Relaxed structures from a DFT study of Al on C's site at the 90° Shockley partial in C (Fd-3m)

They can include metastable forms and reference structures, such as a clean host or a free molecule. Learned potentials proposed many of the starting structures, and made any amorphous part.

The defect in the dipole's cell (AlC575, charge -1), relaxed in r2SCAN:
576
Lattice="12.3639 -12.4029 0.0097 13.8274 12.4029 -0.0127 0 0 10.0687" pbc="T T T"
C 12.922 -10.57 0.016
C 14.334 -10.039 0.017
C 9.909 -8.524 0.013
C 14.275 -8.495 0.013
C 11.36 -7.994 0.013
C 15.699 -7.964 0.01
C 6.919 -6.463 0.012
C 11.337 -6.442 0.01
C 15.687 -6.437 0.008
C 8.393 -5.928 0.004
C 12.795 -5.927 0.01
C 17.129 -5.932 0.003
C 12.816 -4.382 0.009
C 17.147 -4.41 0.008
C 14.279 -3.874 0.009
C 18.593 -3.924 0.022
C 5.402 -3.849 0.003
C 9.895 -3.844 0.005
C 22.857 -2.421 0.015
C 9.957 -2.29 0.008
C 14.332 -2.328 0.018
C 2.363 -1.815 0.016
C 11.473 -1.791 0.007
C 15.785 -1.834 0.016
C 2.196 -0.248 0.033
C 11.627 -0.245 0.017
C 0.708 0.264 0.016
C 4.98 0.315 0.046
C 13.113 0.261 0.003
C 13.253 1.807 0.005
C 22.371 1.764 0.009
C 4.833 1.889 0.007
C 8.998 1.925 0.018
C 19.255 2.238 0.036
C 14.743 2.317 0.001
C 23.807 2.33 0.006
C 10.431 2.375 0.006
C 19.265 3.818 0.016
C 10.487 3.9 0.005
C 14.816 3.862 0.002
C 7.636 4.432 -0.004
C 11.934 4.395 0.003
C 16.301 4.37 0.002
C 20.755 4.352 0.006
C 7.645 5.928 0.007
C 11.957 5.926 0.003
C 16.318 5.925 0.001
C 9.084 6.433 0.013
C 13.402 6.441 0.001
C 17.789 6.445 0.003
C 9.08 7.947 0.024
C 13.386 7.982 -0.001
C 17.769 8.01 -0.002
C 10.511 8.461 0.002
C 14.824 8.506 -0.001
C 14.761 10.053 -0.001
C 11.875 10.542 0
C 18.619 -2.379 0.072
C 20.08 -1.924 0.117
C 8.775 0.444 0.173
C 20.405 -0.447 0.408
C 7.273 0.454 0.843
C 21.902 -0.443 1.091
C 6.947 1.94 1.139
C 7.661 -3.815 1.234
C 7.673 -2.235 1.203
C 9.261 -1.743 1.249
C 18.095 -0.307 1.236
C 15.286 0.248 1.243
C 5.482 4.456 1.232
C 10.749 -10.587 1.271
C 12.174 -10.052 1.274
C 12.106 -8.506 1.271
C 16.424 -8.472 1.262
C 9.146 -8.027 1.271
C 13.542 -7.983 1.27
C 9.127 -6.451 1.266
C 13.523 -6.441 1.268
C 17.842 -6.441 1.255
C 19.287 -5.96 1.267
C 6.179 -5.938 1.27
C 10.6 -5.928 1.268
C 14.969 -5.926 1.266
C 19.291 -4.457 1.276
C 10.615 -4.367 1.267
C 14.989 -4.391 1.266
C 6.17 -4.348 1.26
C 20.723 -3.966 1.312
C 12.098 -3.862 1.268
C 16.441 -3.893 1.266
C 20.724 -2.467 1.349
C 16.496 -2.354 1.268
C 3.132 -2.321 1.275
C 12.161 -2.314 1.271
C 17.958 -1.879 1.299
C 22.127 -1.941 1.263
C 4.591 -1.762 1.283
C 13.644 -1.808 1.268
C 13.789 -0.261 1.259
C 4.437 -0.201 1.343
C 9.515 -0.193 1.311
C 24.744 0.246 1.25
C 2.892 0.292 1.304
C 10.971 0.281 1.282
C 19.901 1.703 1.334
C 11.101 1.831 1.268
C 15.443 1.792 1.256
C 2.712 1.854 1.269
C 21.535 2.221 1.271
C 12.565 2.33 1.264
C 16.973 2.293 1.258
C 4.1 2.401 1.26
C 8.329 2.469 1.25
C 17.028 3.845 1.261
C 21.492 3.819 1.262
C 12.637 3.872 1.262
C 8.349 3.952 1.261
C 18.527 4.344 1.274
C 9.787 4.423 1.263
C 14.103 4.382 1.26
C 9.803 5.935 1.268
C 14.126 5.927 1.259
C 18.533 5.926 1.264
C 11.24 6.439 1.263
C 15.586 6.445 1.259
C 11.229 7.964 1.263
C 15.568 7.996 1.258
C 12.654 8.492 1.259
C 17.022 8.528 1.258
C 12.603 10.034 1.256
C 14.011 10.567 1.258
C 13.858 12.138 1.256
C 19.552 0.164 1.467
C 7.37 -0.162 2.317
C 22.494 0.199 2.442
C 6.206 2.467 2.435
C 12.925 -10.569 2.532
C 14.336 -10.036 2.534
C 9.904 -8.529 2.527
C 14.276 -8.495 2.529
C 11.358 -7.996 2.528
C 15.7 -7.969 2.525
C 6.918 -6.464 2.528
C 11.337 -6.444 2.526
C 15.686 -6.443 2.524
C 8.39 -5.925 2.521
C 12.796 -5.927 2.526
C 17.124 -5.939 2.518
C 12.816 -4.382 2.525
C 17.136 -4.427 2.523
C 8.394 -4.341 2.512
C 18.576 -3.961 2.527
C 14.281 -3.874 2.523
C 5.433 -3.819 2.523
C 9.888 -3.838 2.526
C 18.592 -2.47 2.534
C 22.831 -2.404 2.527
C 9.938 -2.279 2.531
C 14.343 -2.33 2.52
C 5.392 -2.221 2.515
C 2.356 -1.817 2.529
C 11.461 -1.787 2.532
C 15.809 -1.832 2.516
C 7.02 -1.7 2.451
C 15.94 -0.278 2.501
C 24.041 -0.293 2.482
C 2.191 -0.247 2.539
C 11.617 -0.243 2.546
C 17.402 0.201 2.471
C 0.713 0.264 2.522
C 13.112 0.264 2.53
C 13.254 1.809 2.522
C 17.653 1.751 2.533
C 22.337 1.761 2.502
C 4.808 1.94 2.526
C 8.967 1.872 2.517
C 14.745 2.319 2.516
C 23.797 2.32 2.511
C 10.417 2.351 2.524
C 10.48 3.889 2.521
C 14.817 3.865 2.517
C 6.203 3.963 2.472
C 20.754 4.348 2.525
C 7.634 4.45 2.509
C 11.931 4.388 2.52
C 16.302 4.376 2.517
C 11.955 5.922 2.52
C 16.32 5.931 2.516
C 7.64 5.951 2.52
C 9.084 6.436 2.53
C 13.401 6.439 2.518
C 17.796 6.453 2.519
C 9.08 7.943 2.544
C 13.386 7.98 2.516
C 17.779 8.027 2.515
C 10.503 8.468 2.524
C 14.822 8.504 2.515
C 14.76 10.051 2.514
C 11.857 10.546 2.508
C 19.98 -1.942 2.644
C 8.823 0.314 2.553
C 19.248 2.238 2.581
C 19.261 3.817 2.551
C 5.029 0.443 2.698
C 19.651 -0.453 2.937
C 6.521 0.45 3.376
C 18.143 -0.435 3.603
C 17.925 -1.927 3.737
C 21.95 -0.317 3.736
C 6.85 1.928 3.67
C 10.74 -10.59 3.783
C 12.17 -10.054 3.788
C 12.104 -8.508 3.787
C 16.423 -8.466 3.788
C 9.156 -8.01 3.787
C 13.541 -7.985 3.787
C 9.134 -6.445 3.782
C 13.522 -6.443 3.785
C 17.844 -6.441 3.773
C 19.287 -5.953 3.785
C 6.178 -5.939 3.786
C 10.603 -5.924 3.784
C 14.967 -5.929 3.783
C 6.17 -4.351 3.78
C 10.618 -4.367 3.783
C 14.986 -4.397 3.782
C 19.291 -4.446 3.796
C 20.727 -3.956 3.819
C 12.101 -3.862 3.783
C 16.433 -3.903 3.778
C 7.657 -3.816 3.77
C 16.482 -2.375 3.772
C 20.722 -2.448 3.85
C 3.123 -2.33 3.781
C 12.166 -2.315 3.781
C 7.665 -2.232 3.752
C 22.1 -1.894 3.776
C 4.559 -1.763 3.779
C 13.649 -1.807 3.775
C 9.222 -1.743 3.81
C 13.794 -0.259 3.779
C 4.288 -0.194 3.841
C 24.736 0.246 3.753
C 2.842 0.286 3.807
C 10.922 0.288 3.818
C 15.281 0.251 3.764
C 11.093 1.831 3.788
C 15.437 1.797 3.775
C 2.707 1.857 3.787
C 12.564 2.328 3.781
C 16.956 2.308 3.77
C 21.583 2.292 3.791
C 4.1 2.417 3.786
C 8.293 2.388 3.757
C 21.523 3.848 3.781
C 8.332 3.914 3.764
C 12.636 3.872 3.779
C 17.022 3.854 3.775
C 9.777 4.405 3.777
C 14.103 4.381 3.777
C 18.522 4.354 3.79
C 5.484 4.452 3.751
C 9.797 5.925 3.782
C 14.126 5.925 3.776
C 18.531 5.93 3.781
C 11.238 6.432 3.777
C 15.586 6.442 3.776
C 11.228 7.957 3.775
C 15.566 7.993 3.774
C 12.653 8.491 3.772
C 17.018 8.523 3.773
C 12.601 10.036 3.767
C 14.012 10.567 3.769
C 13.861 12.137 3.76
C 9.368 -0.197 3.858
C 20.127 1.728 3.855
C 20.499 0.179 3.984
C 6.428 -0.18 4.83
C 17.539 0.244 4.941
C 9.908 -8.525 5.047
C 14.275 -8.495 5.046
C 11.359 -7.994 5.047
C 15.699 -7.963 5.043
C 6.919 -6.463 5.046
C 11.337 -6.442 5.044
C 15.687 -6.437 5.041
C 8.393 -5.928 5.038
C 12.796 -5.927 5.043
C 17.129 -5.932 5.034
C 8.4 -4.35 5.028
C 12.816 -4.381 5.042
C 17.146 -4.409 5.039
C 14.28 -3.873 5.039
C 18.59 -3.923 5.049
C 5.402 -3.849 5.038
C 9.895 -3.844 5.04
C 18.617 -2.372 5.01
C 22.846 -2.422 5.024
C 5.343 -2.293 5.029
C 9.957 -2.29 5.043
C 14.335 -2.327 5.027
C 2.362 -1.815 5.05
C 11.474 -1.791 5.041
C 15.79 -1.831 5.014
C 6.796 -1.726 4.963
C 15.979 -0.278 4.993
C 24.09 -0.288 5.012
C 22.642 0.192 4.978
C 0.707 0.264 5.05
C 13.113 0.261 5.037
C 13.253 1.807 5.039
C 17.688 1.768 4.994
C 22.368 1.761 5.04
C 4.833 1.889 5.041
C 14.743 2.318 5.034
C 23.806 2.328 5.039
C 6.207 2.445 4.966
C 10.431 2.375 5.041
C 19.266 3.819 5.048
C 6.199 3.949 4.998
C 10.487 3.9 5.039
C 14.816 3.862 5.036
C 7.636 4.431 5.016
C 11.934 4.395 5.037
C 16.301 4.37 5.036
C 20.755 4.352 5.04
C 7.645 5.926 5.022
C 11.957 5.926 5.037
C 16.318 5.925 5.036
C 9.083 6.432 5.042
C 13.402 6.441 5.035
C 17.789 6.445 5.038
C 13.386 7.982 5.033
C 17.769 8.01 5.033
C 10.508 8.46 5.029
C 14.823 8.506 5.033
C 14.76 10.053 5.032
C 11.868 10.542 5.018
C 12.921 -10.57 5.05
C 14.334 -10.038 5.051
C 20.076 -1.928 5.14
C 2.196 -0.248 5.067
C 11.627 -0.245 5.051
C 4.98 0.315 5.081
C 8.998 1.925 5.052
C 19.255 2.24 5.063
C 9.078 7.945 5.058
C 8.775 0.444 5.208
C 20.406 -0.451 5.432
C 7.273 0.455 5.877
C 17.868 -1.762 6.108
C 21.905 -0.45 6.118
C 7.674 -2.235 6.238
C 18.075 -0.272 6.222
C 6.946 1.94 6.173
C 10.747 -10.589 6.304
C 12.172 -10.053 6.307
C 12.105 -8.507 6.305
C 16.422 -8.476 6.295
C 9.146 -8.028 6.305
C 13.541 -7.985 6.304
C 9.128 -6.451 6.3
C 17.84 -6.452 6.284
C 13.523 -6.441 6.301
C 19.298 -5.988 6.276
C 6.179 -5.939 6.304
C 10.601 -5.928 6.303
C 14.968 -5.928 6.3
C 19.297 -4.502 6.301
C 10.617 -4.367 6.302
C 14.993 -4.389 6.298
C 6.17 -4.348 6.294
C 20.725 -3.971 6.347
C 12.102 -3.861 6.302
C 16.447 -3.891 6.294
C 7.661 -3.815 6.269
C 3.131 -2.322 6.309
C 12.168 -2.314 6.303
C 16.482 -2.332 6.26
C 22.147 -1.948 6.271
C 4.59 -1.762 6.318
C 13.657 -1.807 6.296
C 9.262 -1.742 6.284
C 13.795 -0.262 6.289
C 9.515 -0.192 6.346
C 15.292 0.246 6.272
C 24.741 0.244 6.282
C 2.891 0.291 6.338
C 10.973 0.281 6.317
C 11.102 1.831 6.303
C 15.447 1.789 6.287
C 2.711 1.852 6.303
C 21.534 2.219 6.304
C 12.566 2.33 6.299
C 16.976 2.286 6.287
C 4.099 2.399 6.293
C 8.328 2.47 6.282
C 17.029 3.84 6.294
C 21.492 3.818 6.296
C 12.637 3.872 6.297
C 8.349 3.953 6.291
C 18.528 4.341 6.308
C 9.787 4.423 6.296
C 14.103 4.381 6.295
C 5.48 4.45 6.263
C 9.802 5.935 6.301
C 14.126 5.926 6.294
C 18.533 5.925 6.298
C 11.239 6.439 6.296
C 15.586 6.443 6.293
C 11.228 7.965 6.295
C 15.567 7.995 6.292
C 12.652 8.492 6.291
C 17.022 8.528 6.293
C 12.598 10.033 6.284
C 14.007 10.566 6.288
C 13.855 12.136 6.288
C 20.751 -2.462 6.375
C 4.436 -0.201 6.378
C 19.9 1.702 6.363
C 19.553 0.17 6.483
C 7.37 -0.161 7.351
C 8.395 -4.341 7.546
C 5.391 -2.221 7.549
C 7.02 -1.7 7.485
C 15.943 -0.278 7.536
C 24.041 -0.295 7.516
C 17.403 0.196 7.51
C 22.498 0.193 7.479
C 22.337 1.758 7.537
C 23.796 2.319 7.545
C 6.205 2.466 7.47
C 6.202 3.961 7.506
C 7.635 4.446 7.543
C 17.779 8.026 7.549
C 14.821 8.504 7.549
C 14.757 10.05 7.547
C 11.861 10.544 7.541
C 12.923 -10.572 7.566
C 14.333 -10.04 7.569
C 9.904 -8.529 7.562
C 14.272 -8.502 7.563
C 11.358 -7.997 7.562
C 15.692 -7.98 7.559
C 6.918 -6.465 7.562
C 15.675 -6.463 7.558
C 11.337 -6.443 7.561
C 17.099 -5.968 7.552
C 8.39 -5.925 7.555
C 12.797 -5.927 7.56
C 17.13 -4.47 7.558
C 12.819 -4.381 7.559
C 18.581 -4.181 7.561
C 14.287 -3.873 7.558
C 5.433 -3.819 7.558
C 9.89 -3.838 7.56
Al 18.593 -2.445 7.55
C 22.841 -2.407 7.562
C 9.942 -2.279 7.565
C 14.354 -2.329 7.555
C 2.354 -1.818 7.563
C 11.468 -1.787 7.566
C 15.819 -1.825 7.552
C 2.189 -0.248 7.572
C 11.621 -0.244 7.58
C 0.711 0.262 7.556
C 8.823 0.315 7.587
C 13.118 0.262 7.564
C 17.655 1.743 7.571
C 13.257 1.807 7.557
C 4.808 1.939 7.56
C 8.967 1.875 7.551
C 19.248 2.233 7.615
C 14.748 2.315 7.551
C 10.417 2.352 7.558
C 19.261 3.814 7.585
C 10.479 3.89 7.556
C 14.818 3.861 7.552
C 20.754 4.347 7.56
C 11.931 4.389 7.555
C 16.304 4.369 7.552
C 7.644 5.942 7.554
C 11.954 5.923 7.554
C 16.321 5.928 7.551
C 9.085 6.435 7.565
C 13.401 6.439 7.552
C 17.796 6.451 7.554
C 9.082 7.943 7.579
C 13.384 7.98 7.55
C 10.506 8.467 7.559
C 20.229 -1.828 7.679
C 5.029 0.443 7.732
C 19.722 -0.458 7.937
C 6.521 0.45 8.411
C 18.107 -0.428 8.69
C 6.849 1.929 8.705
C 10.739 -10.591 8.818
C 12.169 -10.056 8.822
C 12.103 -8.509 8.822
C 16.421 -8.471 8.823
C 9.157 -8.01 8.821
C 13.539 -7.987 8.822
C 9.135 -6.444 8.816
C 13.521 -6.444 8.82
C 17.842 -6.45 8.813
C 19.299 -5.977 8.843
C 6.178 -5.94 8.82
C 10.604 -5.924 8.818
C 14.964 -5.933 8.818
C 19.3 -4.484 8.838
C 6.17 -4.352 8.814
C 10.62 -4.367 8.817
C 14.988 -4.399 8.819
C 12.104 -3.861 8.817
C 16.435 -3.906 8.82
C 7.657 -3.817 8.804
C 3.122 -2.331 8.815
C 12.172 -2.315 8.818
C 7.666 -2.232 8.786
C 22.141 -1.899 8.848
C 4.558 -1.764 8.813
C 13.659 -1.807 8.816
C 9.223 -1.743 8.843
C 13.799 -0.261 8.817
C 21.964 -0.314 8.786
C 15.285 0.247 8.805
C 24.736 0.244 8.789
C 2.841 0.285 8.841
C 11.093 1.831 8.822
C 15.44 1.792 8.813
C 2.706 1.855 8.821
C 12.565 2.328 8.815
C 16.96 2.295 8.813
C 21.583 2.293 8.827
C 4.099 2.415 8.821
C 8.292 2.389 8.793
C 17.024 3.846 8.813
C 21.524 3.848 8.816
C 8.331 3.916 8.803
C 12.636 3.871 8.813
C 5.483 4.448 8.788
C 9.777 4.405 8.813
C 14.103 4.38 8.811
C 18.523 4.351 8.826
C 9.796 5.925 8.819
C 14.126 5.925 8.81
C 18.531 5.928 8.815
C 11.238 6.432 8.813
C 15.586 6.441 8.81
C 11.229 7.958 8.812
C 15.566 7.992 8.808
C 12.653 8.491 8.809
C 17.017 8.523 8.807
C 12.601 10.035 8.805
C 14.011 10.567 8.805
C 13.86 12.136 8.796
C 20.733 -3.954 8.853
C 16.464 -2.366 8.85
C 20.773 -2.434 8.902
C 4.287 -0.194 8.875
C 9.369 -0.197 8.892
C 10.924 0.287 8.852
C 20.127 1.729 8.895
C 17.835 -1.847 9.003
C 20.506 0.195 9.024
C 6.428 -0.18 9.865
C 6.796 -1.726 9.997
C 15.977 -0.281 10.047
C 17.54 0.227 10.01
C 22.648 0.196 10.02
C 6.207 2.446 10.003
C 6.199 3.949 10.037
C 8.4 -4.35 10.062
C 5.343 -2.293 10.062
C 24.094 -0.287 10.053
C 17.689 1.759 10.056
